Calculated properties

Calculations on a slab model of the tetragonal ZrO2 (001) surface (P42/nmc, free-standing, 6 cation layers) (H2O adsorbed on both surfaces at 1 per 26 Å² each, indexed to lattice parameters 3.6, 3.6 and 5.2 Å) with LDA on r2SCAN+rVV10 geometries (remark: not checked against measurements) yield a total energy of the corresponding bulk phase relative to the bulk m-phase (P21/c) of 54.7 meV per cation.